DFT results

GLLB-SC gives CdZnTe₂ [P3m1] a calculated band gap of 1.43 eV.

r2SCAN+D3(BJ) predicts that Ga₂B₂N₃P [P3m1] has a calculated band gap of 0.00 eV.